Calculated properties

LDA predicts that Se (space group P3_121) (remark: doubtful: the gap is so narrow that the bands may be inverted) has a mean electron mass of 0.05 m_e.
GGA-PBEsol gives MgSiO3 (space group R32) a mean electron mass of 0.38 m_e.
mBJ gives Na2GeO3 (space group Cmc21) a mean electron mass of 0.68 m_e.
r²SCAN+rVV10 gives Cd3MnTe4 (space group Pmm2) ((001) biaxial strain, ε = +4.5%) a mean electron mass of 0.13 m_e.
rev-vdW-DF2 predicts that cubic perovskite CaTiO3 has a mean electron mass of 0.54 m_e.
TPSS gives Mg2CdWSe6 (space group Imm2) (remark: doubtful: the gap is so narrow that the bands may be inverted) a mean electron mass of 0.30 m_e.
SCAN gives KAs4O6I (space group P6/mmm) ((0001) biaxial strain, ε = +0.5%) a mean electron mass of 0.37 m_e.
GGA-PBEsol gives GeSiO4 (space group C2) (at a pressure of 4 GPa) a mean electron mass of 0.53 m_e.
GGA-PBEsol predicts that wurtzite MgTe ((10-10) biaxial strain, ε = -1.5%) has a mean electron mass of 0.17 m_e.
LDA gives Bi2Se3 (space group Pnma) a mean electron mass of 0.15 m_e. As measured, Bi2Se3 (R-3m) has an electron mass of 0.155 m_e.
mBJ gives K2Sn2Se5 (space group C2/c) a mean electron mass of 0.63 m_e.
LAK predicts that a two-dimensional crystal of NbOBrI (both in-plane lattice constants changed by +0.75%) has a mean electron mass of 0.61 m_e.
WC predicts that RbLiMgF4 (space group P4/mmm) (at a pressure of 4 GPa) has a mean electron mass of 0.57 m_e.
r²SCAN gives ZrSi2C3 (space group I-4m2) a mean electron mass of 0.29 m_e.
GGA-PBEsol gives In2Ga3AlN6 (space group P3m1) a mean electron mass of 0.12 m_e.
LAK predicts that α-MgSO4 ((001) biaxial strain, ε∥ = -1.5%, ε⊥ = 0) has a mean electron mass of 0.48 m_e.